NiO (nickel oxide) [#166], -0.75% [11-20] uniaxial strain | HSE06 | highest zone-centre vibration of the computed cell: 557.4 cm⁻¹ | largest spin moment on one atom: 1.700 μB | energy relative to the unstrained cell: 0.463 meV/atom | uniaxial stress, positive in tension: -2.079 GPa [expt.: unstrained NiO (NaCl type, rhombohedrally distorted, R-3m): ordered moment = 1.8 μB (for Ni)]
Ba2CaSiO5 [#111] | rigid-ion Morse (force field) | highest zone-centre vibration of the computed cell: 893.6 cm⁻¹
ST12 silicon | r²SCAN | highest zone-centre vibration of the computed cell: 506.7 cm⁻¹
strontium calcium indium arsenide (Sr2CaIn2As4) [#12] | PET-OMat-S (machine-learned potential) | highest zone-centre vibration of the computed cell: 212.8 cm⁻¹